{"compound": "PbSc2SnO6", "space_group": "R3", "method": "PBEsol", "calculated E_gap [eV]": 2.28}
{"compound": "Mg2Zn4Se4STe", "space_group": "P1", "method": "PBEsol", "remark": "without LO-TO splitting", "maximum zone-center phonon frequency (no LO-TO splitting) [cm^-1]": 336}
{"compound": "Co2GaGe2", "space_group": "P-3m1", "method": "HSE06", "calculated E_gap [eV]": 0.00}
{"compound": "tin(II) oxide", "space_group": "Pmn21", "expt.": "SnO (P4/nmm): smallest direct gap 2.27 eV", "method": "DD-RSH-CAM", "calculated smallest valence-to-conduction band gap at the same k-point [eV]": 3.038}